crystal  symmetry  functional  mean interband ε2 from 800 to 2500 nm
Ag5Al  Pmmn  r2SCAN  23
V-Cr-Co compound V4Cr3Co  Pmmm  r2SCAN  41
Y-Ta-Al compound YTa2Al4  I4/mmm  r2SCAN  28
Zr-Mo-Pd compound Zr2MoPd  P4/mmm  r2SCAN  46
BaAu4Si (barium gold silicide)  Cmcm  r2SCAN  46
Y-Sc-Mg compound Y3ScMg4  P4/mmm  r2SCAN  21
Y-Co-Ga compound YCoGa4  Pmma  r2SCAN  31
La2Pd4AsP3  P-4m2  r2SCAN  33
V-Mo-Co compound VMoCo6  P4/mmm  r2SCAN  59
LaCoRh2B (lanthanum cobalt rhodium boride)  P4/mmm  r2SCAN  16
Li-Hf-Pd compound LiHfPd6  P4/mmm  r2SCAN  27
La2HfPt4Si3 (lanthanum hafnium platinum silicide)  P-4m2  r2SCAN  31
AuTe2S  P-1  r²SCAN+rVV10  19
Sr2CaZnN (strontium calcium zinc nitride)  P4/mmm  r²SCAN+rVV10  13
ScPd7Sb2 (scandium palladium antimonide)  I4/mmm  r2SCAN  30
Ba2Pt6ZnSi (barium platinum zinc silicide)  R-3m  r2SCAN  27
Nb-Ir-In compound NbIrIn  P-62m  r2SCAN  23
Mg-Pd-Au compound MgPd3Au3  P63/m  r2SCAN  40
Y-Ni-Pt-Sn compound Y3NiPt2Sn3  P-62m  r2SCAN  26
Mg-Zr-Pt compound MgZr2Pt9  P4/mmm  r2SCAN  22
Ag2ZnInS4  I-4  r2SCAN  4.7
Ta2NiRh2  Cmc21  r2SCAN  33
ScTe2  Immm  r²SCAN+rVV10  11
Zr-Rh-In compound Zr2Rh2In  P4/mbm  r2SCAN  46